According to r2SCAN + T-matrix and Boltzmann transport, a Zn dopant on a C site in 4H-SiC (4H host, 1 × 10^20 cm^-3 spin-1/2 defects of charge -1 on hexagonal carbon sites, scattering by free electrons and holes omitted) (remark: this method missed its lab check on dopants that give free carriers; the defect's scattering is probably a little low; leaves out scattering by the defect's spin or reorientation; rough, as its electronic state depends on the k-points) has an average phonon-defect relaxation rate 1/τ at 2 THz, force-constant change only of 2.7 ns⁻¹, an average phonon-defect relaxation rate 1/τ at 3 THz, force-constant change only of 21 ns⁻¹, an average phonon-defect relaxation rate 1/τ at 4 THz, force-constant change only of 130 ns⁻¹, an average phonon-defect relaxation rate 1/τ at 6 THz, force-constant change only of 220 ns⁻¹, an average phonon-defect relaxation rate 1/τ at 8 THz, force-constant change only of 240 ns⁻¹ and an average phonon-defect relaxation rate 1/τ at 12 THz, force-constant change only of 140 ns⁻¹.